Computed values

When a Hf_{Zr}-O_{i} pair in monoclinic ZrO2 (charge +1, spin 1/2, about C1 symmetry, nucleus: Zr with 7 O at 2.07 to 2.27 Å, 3.23 Å from the atom with the most spin) is calculated with PBEsol on HSE06 geometries (remark: this charge is never the stable one; the isotropic part lacks core polarization), the ⁹¹Zr anisotropic hyperfine coupling constant b (A∥ = a + 2b) is -0.56 MHz.